{"formula": "TiVO4", "sg": "I-4m2", "xc": "PBE", "lattice constant a [Å]": 3.780, "lattice constant c [Å]": 9.584, "density [g/cm³]": 3.949, "mean distance to the nearest neighbour [Å]": 1.933, "shortest distance between two atoms [Å]": 1.927}
{"formula": "Ti2Mo5", "sg": "Fmmm", "case": "tantalum at the molybdenum position (TaMo) (next to 6 Mo and 2 Ti), 20% Ta doping", "xc": "PBEsol", "lattice constant a [Å]": 3.151, "lattice constant b [Å]": 4.552, "lattice constant c [Å]": 30.72, "mean distance from the doped site to its 8 nearest neighbours [Å]": 2.782, "change in volume per atom [%]": 2.443}
{"formula": "InGa5As2Sb4", "sg": "P3m1", "xc": "r²SCAN", "lattice constant a [Å]": 4.285, "lattice constant c [Å]": 20.98}
{"formula": "Si5Ge4Sn", "sg": "R3m", "xc": "r²SCAN", "lattice constant a [Å]": 3.981, "lattice constant c [Å]": 49.03}
{"formula": "BeZnO2", "sg": "I-42d", "case": "Au substituting for Zn, 1 in 10", "xc": "PBE", "lattice constant a [Å]": 4.350, "lattice constant c [Å]": 7.960, "mean distance from the doped site to its 4 nearest neighbours [Å]": 2.194, "change in volume per atom [%]": 1.613}
{"formula": "HfPdSi", "sg": "Pnma", "case": "scandium at the hafnium position (ScHf), 12.5% Sc doping", "xc": "PBEsol", "lattice constant a [Å]": 6.523, "lattice constant b [Å]": 3.849, "lattice constant c [Å]": 7.535, "mean distance from the doped site to its 15 nearest neighbours [Å]": 3.025, "change in volume per atom [%]": 0.205}
{"formula": "In2AlGaO6", "sg": "R3", "xc": "PBE", "lattice constant a [Å]": 5.257, "lattice constant c [Å]": 13.78}
{"formula": "rock-salt AlAs", "sg": "Fm-3m", "xc": "PBEsol", "lattice constant a [Å]": 5.254, "density [g/cm³]": 4.666, "mean distance to the nearest neighbour [Å]": 2.627, "mean distance from As to its 6 nearest neighbours [Å]": 2.627, "experiment": "AlAs (zincblende, F-43m): density 3.76 g/cm³"}
{"formula": "Zn3S2Se", "sg": "P3m1", "case": "chlorine at the selenium position (ClSe) (site 1 of 2), site fraction 1/8", "xc": "PBE", "lattice constant a [Å]": 3.923, "lattice constant c [Å]": 19.34, "mean distance from the doped site to its 4 nearest neighbours [Å]": 2.582, "change in volume per atom [%]": 1.022}
{"formula": "cubic thorium dioxide", "case": "fluorine at the oxygen position (FO), site fraction 1/16", "xc": "r²SCAN", "lattice constant a [Å]": 5.614, "mean distance from the doped site to its 4 nearest neighbours [Å]": 2.503, "change in volume per atom [%]": 0.671}
{"formula": "niobium carbide (NbC)", "sg": "I4/mmm", "case": "sulfur at the carbon position (SC), 12.5% S-doped, under +1.6% (001) epitaxial strain", "xc": "PBEsol", "lattice constant a [Å]": 3.196, "lattice constant c [Å]": 4.533, "mean distance from the doped site to its 6 nearest neighbours [Å]": 2.436, "change in volume per atom [%]": 2.553}
{"formula": "β-lithium phosphate", "case": "nitrogen at the oxygen position (NO) (site 2 of 3), site fraction 1/16", "xc": "r²SCAN", "lattice constant a [Å]": 6.051, "lattice constant b [Å]": 5.265, "lattice constant c [Å]": 4.838, "mean distance from the doped site to its nearest neighbour [Å]": 1.622, "change in volume per atom [%]": 1.202}